Simulation summary

fluorinated (-111) facet of m-ZrO2 carrying 18.0 F per square nanometre, reaction Zr(PEt3)2* + 4 F* → Zr vacancy + ZrF4(PEt3)2(g) at a top Zr atom (originally bonded to 6 F; already out on the surface, 6.4 Å from its lattice site), in a rebuilt form of the surface, 1.33 nm² cell / HSE06-D3(BJ)//r²SCAN+rVV10 (remark: not checked against measurements; crowded by its periodic images; the surface has many rebuilt forms, and lower ones may exist; the surface is metastable, as it has a lower form) / desorption energy of the volatile etch product: 4.38 eV